| Formula | Space group | Method | K0 [GPa] |
|---|---|---|---|
| La3Ag3Bi4 | I-43d | r2SCAN | 62 |
| V5Te8 | C2/m | r2SCAN | 49 |